DFT results

Task: estimate the r²SCAN+rVV10 result for the band of the bend of CH bonded to two C and Zr (the 6th highest in wavenumber of 6 such; 3 modes per cell) at the reacting site after the step O-SiMe3* + ZrCp(NMe2)3 → O-Zr(C5H5)(NMe2)2* + SiMe3(NMe2) (earlier: SiMe3(NMe2) binds at O-H and loses NMe2 as HNMe2) on α-cristobalite SiO₂(101) surface with 4.9 single silanol groups per nm² (cell area 1.6 nm²) (remark: not checked against measurements; the product may have lower forms).
Answer: infrared intensity (per cell, field normal to the surface) 41 km/mol

Task: estimate the rev-vdW-DF2 result for the band of the symmetric stretch of H bonded to Ru and Si (mixed with the antisymmetric stretch of H bonded to Ru and Si; 2 modes per cell) at the reacting site before the step Cl* + SiH3* → SiH3Cl (earlier: SiH3Cl dissociates at its bond to Cl) on clean Ru(0001) surface (cell area 1.0 nm²) (remark: not checked against measurements).
Answer: infrared intensity (per cell, field normal to the surface) 13 km/mol

Q: What does rev-vdW-DF2 give for the band of the antisymmetric N-H stretch of hydrogen-bonded NH2 bonded to Si (one mode per cell) at the reacting site after the step N-H* + N-Hf(NH2)3* → (N)2Hf(NH2)2* + NH3 (earlier: HfCl4 binds at N-H and loses Cl as HCl, then NH3 replaces the grafted group's Cl with NH2, releasing HCl (three times)) on (0001) surface of β-Si₃N₄ bearing 6.0 NH₂ and 6.0 NH per square nanometer (cell area 1.5 nm²) (remark: not checked against measurements; the product may have lower forms)?
A: The infrared intensity (per cell, field normal to the surface) is 4.8 km/mol.